DFT results

Q: What does SG4 give for the (100) surface of Cu2CaO3 (Pmmn) (6.1 Å film)?
A: The density of states within about 0.2 eV of the Fermi level is 0.737 states/eV per atom.

Task: estimate the HSE06 result for a 2D sheet of MoVPtSe6 (Cm) (2 layers).
Answer: density of states within about 0.2 eV of the Fermi level 0.277 states/eV per atom

Task: estimate the PET-OMat-S (machine-learned potential) result for Al2IrCr (Fm-3m) (remark: without LO-TO splitting).
Answer: highest zone-center phonon frequency 316 cm-1

Task: estimate the r2SCAN result for SnZn2GeN4 (Pc).
Answer: hole mass (harmonic mean over directions) 0.431 m_e and energy of mixing from ZnGeN2 and ZnSnN2 in the Pna21 structure 4.613 meV/atom

Q: What does PBEsol give for Sr2Ca2SO3 (Imm2)?
A: The mean electron effective mass is 0.49 m_e.

Q: What does r2SCAN give for niobium-site tantalum (Ta_{Nb}) (next to 12 Co and 4 Nb) in Co8Nb3Ti (P3m1) (1 in 9) (remark: doubtful)?
A: The substitution energy is -0.08 eV.

Task: estimate the r2SCAN+SOC result for the (010) surface of MoWGe2Si2 (Amm2) (9.2 Å film).
Answer: work function 4.33 eV

Task: estimate the r2SCAN result for the (100) surface of AlZnNi4 (C2/m) (11.5 Å film).
Answer: density of states within about 0.2 eV of the Fermi level 0.873 states/eV per atom